Calculated properties

Crystal & Space group & Case & Theory & Remark & Defect formation enthalpy ΔH_f [eV] \\
\hline
Zn2AgY5 & Fmmm & neutral antisite Zn on the Ag sublattice (Zn_Ag), relative to the pure elements, supercell of 32 atoms & DFT (LDA) & doubtful: it includes the strain energy of another functional's geometry & 0.14 \\
Ta2Nb4CN5 & P-6m2 & neutral Nb-on-Ta antisite, 48-atom cell, from the pure elements & DFT-r2SCAN & - & 0.04 \\
PbMgSe2 & P-1 & neutral interstitial F atom (F_i), relative to the pure elements, supercell of 32 atoms & DFT-r2SCAN & - & -2.97 \\
ordered Ge0.5Si3.5C & R3m & neutral vacancy on the C sublattice (V_C) (next to 3 Ge and 1 Si), relative to the pure elements, supercell of 30 atoms & DFT-HSE06 & doubtful: it includes the strain energy of another functional's geometry & 0.26 \\